Computed values

[r²SCAN+rVV10] Ra4Ba4PtHf7O24 (P3m1): calculated Eg = 2.91 eV
[DFT-HSE06] Cu2BaGeTe4 (P3_121, trigonal): calculated Eg = 0.88 eV
[DFT-PBEsol] Mg13GeO12 (R-3m, rhombohedral): calculated Eg = 0.00 eV
[DFT-r2SCAN] YSiBrF4 (P2_1/m, monoclinic): calculated Eg = 2.26 eV